r2SCAN run on MgIr5Zn6 (Immm, #71) finished: ε′(633 nm) = -5.0, imaginary relative permittivity (2nk) at 633 nm = 23